Q: What does r²SCAN on HSE06 geometries give for the Ge-Hf pair (Ge_Al–Hf_Al) in AlN (charge -1, spin 1/2, about Cs symmetry, nucleus: N with 3 Al at 1.86 to 1.89 Å and 1 Hf at 2.11 Å, 2.11 Å from the atom with the most spin, mean of 2 alike) (remark: in a test radical the isotropic part was over 25% off the all-electron value)?
A: The isotropic ¹⁴N hyperfine coupling a is 3.66 MHz and the axial ¹⁴N hyperfine coupling b (A∥ = a + 2b) is 1.48 MHz.